At the r2SCAN+rVV10 level, amorphous Si–Zr–Ca–O–N (28.1 at.% Si, 7.7 at.% Zr, 2.7 at.% Ca, 35.6 at.% O and 25.8 at.% N) (remark: a learned potential made the glass; this method failed its lab check; its conductivities tend to be low) shows a Allen-Feldman thermal conductivity (100 K) of 0.389 W/(m K), a Allen-Feldman thermal conductivity (150 K) of 0.565 W/(m K), a Allen-Feldman thermal conductivity (200 K) of 0.694 W/(m K), a Allen-Feldman thermal conductivity (250 K) of 0.790 W/(m K), a Allen-Feldman thermal conductivity (400 K) of 0.964 W/(m K) and a Allen-Feldman thermal conductivity (500 K) of 1.03 W/(m K). At the r2SCAN+rVV10 level, amorphous Hf–Si–Al–O (14.6 at.% Hf, 11.8 at.% Si, 8.3 at.% Al and 65.3 at.% O) (remark: a learned potential made the glass; this method failed its lab check; its conductivities tend to be low) shows a Allen-Feldman thermal conductivity (600 K) of 0.860 W/(m K). According to r2SCAN+rVV10, amorphous Si95H5 at 2.404 g/cm³ (remark: a learned potential made the glass; this method failed its lab check; its conductivities tend to be low) has a Allen-Feldman thermal conductivity (600 K) of 0.831 W/(m K). At the r2SCAN+rVV10 level, amorphous Hf–Ta–Zr–O (18.1 at.% Hf, 9.2 at.% Ta, 4.5 at.% Zr and 68.2 at.% O) (remark: a learned potential made the glass; this method failed its lab check; its conductivities tend to be low) shows a Allen-Feldman thermal conductivity (600 K) of 0.925 W/(m K). At the r2SCAN+rVV10 level, amorphous Nb–Ti–W–Zr–O (11.3 at.% Nb, 8.3 at.% Ti, 5.3 at.% W, 4.7 at.% Zr and 70.3 at.% O) (remark: a learned potential made the glass; this method failed its lab check; its conductivities tend to be low) shows a Allen-Feldman thermal conductivity (600 K) of 0.881 W/(m K). According to r2SCAN+rVV10, amorphous La–Hf–O–N (21.4 at.% La, 16.8 at.% Hf, 53.7 at.% O and 8 at.% N) (remark: a learned potential made the glass; this method failed its lab check; its conductivities tend to be low) has a Allen-Feldman thermal conductivity (100 K) of 0.412 W/(m K), a Allen-Feldman thermal conductivity (150 K) of 0.540 W/(m K), a Allen-Feldman thermal conductivity (200 K) of 0.629 W/(m K), a Allen-Feldman thermal conductivity (250 K) of 0.689 W/(m K), a Allen-Feldman thermal conductivity (400 K) of 0.780 W/(m K) and a Allen-Feldman thermal conductivity (500 K) of 0.806 W/(m K). According to r2SCAN+rVV10, amorphous GeSbSeS (atomic ratio Ge:Sb:Se:S = 22:20:19:39) (remark: a learned potential made the glass; this method failed its lab check; its conductivities tend to be low) has a Allen-Feldman thermal conductivity (600 K) of 0.183 W/(m K). At the r2SCAN+rVV10 level, amorphous As39Te33Se28 (remark: a learned potential made the glass; this method failed its lab check; its conductivities tend to be low) shows a Allen-Feldman thermal conductivity (100 K) of 0.128 W/(m K), a Allen-Feldman thermal conductivity (150 K) of 0.133 W/(m K), a Allen-Feldman thermal conductivity (200 K) of 0.135 W/(m K), a Allen-Feldman thermal conductivity (250 K) of 0.136 W/(m K), a Allen-Feldman thermal conductivity (400 K) of 0.137 W/(m K) and a Allen-Feldman thermal conductivity (500 K) of 0.138 W/(m K). According to r2SCAN+rVV10, amorphous As50In10Ge8Se32 (remark: a learned potential made the glass; this method failed its lab check; its conductivities tend to be low) has a Allen-Feldman thermal conductivity (100 K) of 0.158 W/(m K), a Allen-Feldman thermal conductivity (150 K) of 0.168 W/(m K), a Allen-Feldman thermal conductivity (200 K) of 0.173 W/(m K), a Allen-Feldman thermal conductivity (250 K) of 0.175 W/(m K), a Allen-Feldman thermal conductivity (400 K) of 0.178 W/(m K) and a Allen-Feldman thermal conductivity (500 K) of 0.178 W/(m K). According to r2SCAN+rVV10, amorphous Hf91La9 oxide (remark: a learned potential made the glass; this method failed its lab check; its conductivities tend to be low) has a Allen-Feldman thermal conductivity (600 K) of 0.980 W/(m K). According to r2SCAN+rVV10, amorphous In–Ga–O (28 at.% In, 12 at.% Ga and 60 at.% O) (remark: a learned potential made the glass; this method failed its lab check; its conductivities tend to be low) has a Allen-Feldman thermal conductivity (100 K) of 0.439 W/(m K), a Allen-Feldman thermal conductivity (150 K) of 0.574 W/(m K), a Allen-Feldman thermal conductivity (200 K) of 0.666 W/(m K), a Allen-Feldman thermal conductivity (250 K) of 0.730 W/(m K), a Allen-Feldman thermal conductivity (400 K) of 0.826 W/(m K) and a Allen-Feldman thermal conductivity (500 K) of 0.855 W/(m K). At the r2SCAN+rVV10 level, amorphous Ti–Nb–Hf–O (19.2 at.% Ti, 8.3 at.% Nb, 4.5 at.% Hf and 68.1 at.% O) (remark: a learned potential made the glass; this method failed its lab check; its conductivities tend to be low) shows a Allen-Feldman thermal conductivity (600 K) of 1.17 W/(m K). According to r2SCAN+rVV10, amorphous Ag25Te66Se9 (remark: a learned potential made the glass; this method failed its lab check; its conductivities tend to be low) has a Allen-Feldman thermal conductivity (600 K) of 0.187 W/(m K). At the r2SCAN+rVV10 level, amorphous Sb2SeS (remark: a learned potential made the glass; this method failed its lab check; its conductivities tend to be low) shows a Allen-Feldman thermal conductivity (100 K) of 0.147 W/(m K), a Allen-Feldman thermal conductivity (150 K) of 0.158 W/(m K), a Allen-Feldman thermal conductivity (200 K) of 0.162 W/(m K), a Allen-Feldman thermal conductivity (250 K) of 0.164 W/(m K), a Allen-Feldman thermal conductivity (400 K) of 0.167 W/(m K) and a Allen-Feldman thermal conductivity (500 K) of 0.168 W/(m K). At the r2SCAN+rVV10 level, amorphous Hf–Ti–Lu–O (16.3 at.% Hf, 10.1 at.% Ti, 8.3 at.% Lu and 65.3 at.% O) (remark: a learned potential made the glass; this method failed its lab check; its conductivities tend to be low) shows a Allen-Feldman thermal conductivity (100 K) of 0.398 W/(m K), a Allen-Feldman thermal conductivity (150 K) of 0.556 W/(m K), a Allen-Feldman thermal conductivity (200 K) of 0.678 W/(m K), a Allen-Feldman thermal conductivity (250 K) of 0.767 W/(m K), a Allen-Feldman thermal conductivity (400 K) of 0.914 W/(m K) and a Allen-Feldman thermal conductivity (500 K) of 0.960 W/(m K). According to r2SCAN+rVV10, amorphous In–Zn–Ga–Sn–O (26.4 at.% In, 8.7 at.% Zn, 3.7 at.% Ga, 2.5 at.% Sn and 58.8 at.% O) (remark: a learned potential made the glass; this method failed its lab check; its conductivities tend to be low) has a Allen-Feldman thermal conductivity (600 K) of 0.915 W/(m K). At the r2SCAN+rVV10 level, amorphous In–Si–W–O (31.3 at.% In, 3.8 at.% Si, 2.6 at.% W and 62.3 at.% O) (remark: a learned potential made the glass; this method failed its lab check; its conductivities tend to be low) shows a Allen-Feldman thermal conductivity (600 K) of 0.775 W/(m K). According to r2SCAN+rVV10, amorphous Al–Zr–Hf–O (21.4 at.% Al, 12.9 at.% Zr, 2.6 at.% Hf and 63.1 at.% O) (remark: a learned potential made the glass; this method failed its lab check; its conductivities tend to be low) has a Allen-Feldman thermal conductivity (600 K) of 1.36 W/(m K). At the r2SCAN+rVV10 level, amorphous As29Si22Ge19Se30 (remark: a learned potential made the glass; this method failed its lab check; its conductivities tend to be low) shows a Allen-Feldman thermal conductivity (600 K) of 0.209 W/(m K). According to r2SCAN+rVV10, amorphous Si–K–Zn–O (21.3 at.% Si, 12.8 at.% K, 8.5 at.% Zn and 57.4 at.% O) (remark: a learned potential made the glass; the cells have voids; this method failed its lab check; its conductivities tend to be low) has a Allen-Feldman thermal conductivity (100 K) of 0.337 W/(m K), a Allen-Feldman thermal conductivity (150 K) of 0.417 W/(m K), a Allen-Feldman thermal conductivity (200 K) of 0.469 W/(m K), a Allen-Feldman thermal conductivity (250 K) of 0.505 W/(m K), a Allen-Feldman thermal conductivity (400 K) of 0.571 W/(m K) and a Allen-Feldman thermal conductivity (500 K) of 0.596 W/(m K). At the r2SCAN+rVV10 level, amorphous Si82Al10P8 oxide (remark: a learned potential made the glass; this method failed its lab check; its conductivities tend to be low) shows a Allen-Feldman thermal conductivity (600 K) of 1.14 W/(m K). According to r2SCAN+rVV10, amorphous Si–Al–Ti–O (23.6 at.% Si, 5.5 at.% Al, 5.1 at.% Ti and 65.8 at.% O) (remark: a learned potential made the glass; this method failed its lab check; its conductivities tend to be low) has a Allen-Feldman thermal conductivity (600 K) of 1.03 W/(m K). According to r2SCAN+rVV10, amorphous Ti–Ta–Nb–O (19.1 at.% Ti, 10.3 at.% Ta, 1.9 at.% Nb and 68.7 at.% O) (remark: a learned potential made the glass; this method failed its lab check; its conductivities tend to be low) has a Allen-Feldman thermal conductivity (600 K) of 1.10 W/(m K). At the r2SCAN+rVV10 level, amorphous La–Al–Zr–Sc–O (19 at.% La, 8.9 at.% Al, 6.2 at.% Zr, 4.7 at.% Sc and 61.2 at.% O) (remark: a learned potential made the glass; this method failed its lab check; its conductivities tend to be low) shows a Allen-Feldman thermal conductivity (600 K) of 0.923 W/(m K). According to r2SCAN+rVV10, amorphous Sn–Si–Al–W–O (24.5 at.% Sn, 3.3 at.% Si, 3 at.% Al, 2.3 at.% W and 66.9 at.% O) (remark: a learned potential made the glass; this method failed its lab check; its conductivities tend to be low) has a Allen-Feldman thermal conductivity (100 K) of 0.376 W/(m K), a Allen-Feldman thermal conductivity (150 K) of 0.497 W/(m K), a Allen-Feldman thermal conductivity (200 K) of 0.580 W/(m K), a Allen-Feldman thermal conductivity (250 K) of 0.638 W/(m K), a Allen-Feldman thermal conductivity (400 K) of 0.732 W/(m K) and a Allen-Feldman thermal conductivity (500 K) of 0.761 W/(m K). According to r2SCAN+rVV10, amorphous Sb10Te75Se15 (remark: a learned potential made the glass; this method failed its lab check; its conductivities tend to be low) has a Allen-Feldman thermal conductivity (100 K) of 0.140 W/(m K), a Allen-Feldman thermal conductivity (150 K) of 0.145 W/(m K), a Allen-Feldman thermal conductivity (200 K) of 0.147 W/(m K), a Allen-Feldman thermal conductivity (250 K) of 0.148 W/(m K), a Allen-Feldman thermal conductivity (400 K) of 0.149 W/(m K) and a Allen-Feldman thermal conductivity (500 K) of 0.149 W/(m K). At the r2SCAN+rVV10 level, amorphous SiC:H (20 at.% Si, 72 at.% C and 8 at.% H, 2.715 g/cm3) (remark: a learned potential made the glass; this method failed its lab check; its conductivities tend to be low) shows a Allen-Feldman thermal conductivity (600 K) of 1.60 W/(m K). At the r2SCAN+rVV10 level, amorphous Si2Te5S3 (remark: a learned potential made the glass; this method failed its lab check; its conductivities tend to be low) shows a Allen-Feldman thermal conductivity (600 K) of 0.130 W/(m K). According to r2SCAN+rVV10, amorphous Si–Al–Hf–O (17.5 at.% Si, 10.2 at.% Al, 7.4 at.% Hf and 65 at.% O) (remark: a learned potential made the glass; this method failed its lab check; its conductivities tend to be low) has a Allen-Feldman thermal conductivity (600 K) of 0.916 W/(m K). At the r2SCAN+rVV10 level, amorphous Hf–La–O–N (30.7 at.% Hf, 3.8 at.% La, 62.2 at.% O and 3.3 at.% N) (remark: a learned potential made the glass; this method failed its lab check; its conductivities tend to be low) shows a Allen-Feldman thermal conductivity (100 K) of 0.411 W/(m K), a Allen-Feldman thermal conductivity (150 K) of 0.561 W/(m K), a Allen-Feldman thermal conductivity (200 K) of 0.676 W/(m K), a Allen-Feldman thermal conductivity (250 K) of 0.760 W/(m K), a Allen-Feldman thermal conductivity (400 K) of 0.894 W/(m K) and a Allen-Feldman thermal conductivity (500 K) of 0.935 W/(m K). At the r2SCAN+rVV10 level, amorphous Hf–Al–O (19.2 at.% Hf, 17 at.% Al and 63.8 at.% O) (remark: a learned potential made the glass; this method failed its lab check; its conductivities tend to be low) shows a Allen-Feldman thermal conductivity (100 K) of 0.377 W/(m K), a Allen-Feldman thermal conductivity (150 K) of 0.554 W/(m K), a Allen-Feldman thermal conductivity (200 K) of 0.697 W/(m K), a Allen-Feldman thermal conductivity (250 K) of 0.806 W/(m K), a Allen-Feldman thermal conductivity (400 K) of 0.991 W/(m K) and a Allen-Feldman thermal conductivity (500 K) of 1.05 W/(m K). According to r2SCAN+rVV10, amorphous AsS (atomic ratio As:S = 23:77) (remark: a learned potential made the glass; this method failed its lab check; its conductivities tend to be low) has a Allen-Feldman thermal conductivity (600 K) of 0.172 W/(m K).